First-principles data

crystal	system	method	remark	ionisation energy [eV]
MgCl₂	two-dimensional (2D) nanosheet, in-plane εxx = εyy = +0.5%	DFT (LDA)	-	8.4
CdSn₅O₆	two-dimensional (2D) nanosheet	r2SCAN+rVV10	doubtful	5.0